{"formula": "InMe3 adsorbed on Mo(110), with half a layer of O in threefold hollows (2×1)", "case": "coverage 0.89 per nm², reacted: split into InCH3 (on Mo) and 2 × CH3 (on Mo), 2 In-C bonds opened", "xc": "vdW-DF2", "remark": "not checked against measurements; other products may be lower", "reactive adsorption energy from the gas (negative if exothermic) [eV]": -1.04}
{"formula": "amorphous Ta₂O₅ with 4.7 OH per 100 Å² of surface", "case": "tricarbonyl(trimethylenemethane)ruthenium adsorbed on a full inhibitor layer of (dimethylamino)trimethylsilane (bound by SiMe3(NMe2) + H* → SiC3H9* + C2H7N; 3.9 per nm²), less one molecule per cell,, 1.27 nm² surface unit cell", "xc": "r2SCAN+rVV10", "remark": "one patch of a glass that a learned potential made; the slab has a lower form", "shortest distance from the molecule's H to an inhibitor's H [Å]": 2.26, "height of the precursor's Ru above the undisturbed layer's top heavy atom [Å]": 2.4, "net Bader charge of the adsorbed molecule [e]": -0.01}
{"formula": "Si₄O₅N₂ (amorphous)", "case": "one Cl2 molecule, at one supercell's bottleneck, ringed by 8 Si, 2 N and 6 O atoms and centred 1.82 Å from the nearest atom of the empty host, with a closest Cl–O contact of 2.64 Å", "xc": "rev-vdW-DF2 on r2SCAN+rVV10 geometries", "remark": "not checked against measurements; a learned potential made the glass; for the intact gas, which may also react with the glass", "barrier to permeation (highest point of the easiest path through the glass, relative to the free gas) [eV]": 1.95, "barrier to diffusion (highest point of the easiest path through the glass, relative to the lowest site) [eV]": 1.82}
{"formula": "the reaction cyclo[C(C(C)(CH3))CCHC(CH3)(O)CHCH]* + O* → cyclo[C(C(C)(CH2))CCHC(CH3)(O)CHCH]* + OH* on Ru(10-11)", "xc": "optB88-vdW//rev-vdW-DF2", "remark": "the same calculation in rev-vdW-DF2 missed its lab check", "activation barrier from the separately adsorbed reactants [eV]": 1.43}
{"formula": "gas-phase ion-pair formation e⁻ + GeMe3(tBu) → GeMe2(tBu)⁺ + CH3⁻ + e⁻", "xc": "r2SCAN-D4//ωB97X-D3(BJ)", "remark": "not checked against measurements", "thermochemical threshold energy at 0 K [eV]": 9.47}
{"formula": "unsaturated bond on a Si atom bonded to three other Si atoms, close to the interface of HfSiO₄ on Si(001)", "case": "0.6 Å into the Si from interface 1, the upper (001) face of Si against HfSiO4, total charge 0, reaction: Si-H → bare Si + H in a nearby bond", "xc": "r2SCAN + harmonic transition-state theory", "remark": "one path at one site in one model; only H's modes are counted; no tunnelling; the same calculation in HSE06 missed its lab check", "kinetic isotope effect on the forward rate, hydrogen over deuterium (at 125 °C)": 2.1, "kinetic isotope effect on the forward rate, hydrogen over deuterium (at 400 °C)": 1.7, "kinetic isotope effect on the reverse rate, hydrogen over deuterium (at 125 °C)": 1.9, "kinetic isotope effect on the reverse rate, hydrogen over deuterium (at 400 °C)": 1.6}
{"formula": "quartz (SiO₂)", "sg": "P3₂21", "case": "Al substitutional on Si (AlSi), q = -1, point group C2", "xc": "RPBE at r2SCAN's lattice", "mean distance from Al to 4 O neighbours (for the defect's Al) [Å]": 1.746}
{"formula": "ZnInGaO₄", "sg": "R3m", "case": "Cr substitutional on Ga (CrGa), ordered structure, charge state +1, 2 unpaired electrons, phonon-carrier scattering neglected, defect concentration 1×10²⁰ cm⁻³, directionally averaged", "xc": "r2SCAN + T-matrix and Boltzmann transport", "remark": "this method missed its lab check on dopants that give free carriers; the defect's scattering is probably a little low; leaves out scattering by the defect's spin or reorientation; the real, disordered material conducts heat much less well", "lattice thermal conductivity at 300 K (with only the defect's force-constant change) [W/(m K)]": 23.8}